Crystal & Theory & Remark & Valence offset (film less substrate) [eV] & Conduction offset (film less substrate) [eV] \\
\hline
Fm-3m MgS(100) on P42/nmc ZrO2(001) & r2SCAN+rVV10 with HSE06 band edges & - & 2.11 & 0.256 \\
P63/mmc MoS2(0001) on R-3 ZnGeO3(0001) & r2SCAN+rVV10 with HSE06 band edges & - & 1.37 & -1.65 \\
rocksaline MgMoN$_2$ (0001)/tetragonal Sr$_4$As$_2$O (001) & r2SCAN+rVV10 with HSE06 band edges & - & 1.68 & 1.21 \\
Fm-3m TbN(100) on R-3c Al2O3(01-12) & r2SCAN+rVV10 with HSE06 band edges & 4f levels left out & 3.05 & -4.42 \\
cubic InP (110)/rhombohedral CaCN$_2$ (11-20) & r2SCAN+rVV10 with HSE06 band edges & - & 1.17 & -2.30 \\
Fm-3m CaF2(111) on Pnma MoO3(100), fit 2 & r2SCAN+rVV10 with HSE06 band edges & - & -0.385 & 5.90 \\
orthorhombic Ba$_2$ZnBi$_2$ (010)/cubic Rb$_2$SnCl$_6$ (100) & r2SCAN+rVV10 with HSE06 band edges & - & 4.08 & 0.338 \\
rhombohedral BaTiO$_3$ (11-20)/cubic BaSnO$_3$ (100), lattice match 3 & r2SCAN+rVV10 with HSE06 band edges & - & -0.207 & 0.876 \\
trirutile Bi$_2$MgO$_6$ (110)/cubic GaP (110) & r2SCAN+rVV10 with HSE06 band edges & - & -1.59 & -2.73 \\
orthorhombic CaH$_2$ (001)/cubic CsBr (110) & r2SCAN+rVV10 with HSE06 band edges & - & 1.72 & 0.279 \\
P63/mmc WSe2(0001) on P63mc CdSe(0001)A & r2SCAN+rVV10 with HSE06 band edges & - & 0.353 & 0.311 \\
tetragonal HfO$_2$ (100)/hexagonal CaIn$_2$P$_2$ (0001), lattice match 2 & r2SCAN+rVV10 with HSE06 band edges & - & -4.37 & 0.791 \\
B1 NaI (100)/cubic Si (100), lattice match 4 & r2SCAN+rVV10 with HSE06 band edges & - & -2.31 & 1.04 \\
cubic ScNiSb (110)/cubic K$_2$Se (110) & r2SCAN+rVV10 with HSE06 band edges & - & 2.91 & 0.308 \\
orthorhombic SrN$_6$ (001)/CsCl-type TlCl (110) & r2SCAN+rVV10 with HSE06 band edges & - & -0.919 & 1.73 \\
hexagonal WS$_2$ (0001)/antifluorite Be$_2$C (111), lattice match 2 & r2SCAN+rVV10 with HSE06 band edges & - & -0.595 & -1.00 \\
trigonal GaPO$_4$ (0001)/tetragonal SnO$_2$ (100), lattice match 2 & r2SCAN+rVV10 with HSE06 band edges & - & -0.296 & 3.56 \\
R-3c InF3(01-12) on P-4m2 AlInP2(100) [zincblende (110)] & r2SCAN+rVV10 with HSE06 band edges & - & -4.87 & -0.617 \\
cubic GeTe (100)/orthorhombic Ba$_2$PdF$_6$ (100) & r2SCAN+rVV10 with HSE06 band edges & - & 3.28 & -0.467 \\
Pnma BaSi2O5(100) on P-3m1 MgAl2C2(0001) & r2SCAN+rVV10 with HSE06 band edges & - & -4.95 & -0.792 \\
rhombohedral TlErS$_2$ (0001)/hexagonal CdSe (11-20) & r2SCAN+rVV10 with HSE06 band edges & 4f levels left out & 1.31 & 1.66 \\
Pna21 CdP2(010) on P212121 BaSiO3(001) & r2SCAN+rVV10 with HSE06 band edges & - & 3.17 & -1.18 \\
hexagonal MoS$_2$ (0001)/cubic CdTe (111)B & r2SCAN+rVV10 with HSE06 band edges & - & -0.576 & -0.421 \\
I-42m Cu2WS4(001) on P-4m2 AlInAs2(001) [zincblende (100)] & r2SCAN+rVV10 with HSE06 band edges & - & -1.64 & -0.737 \\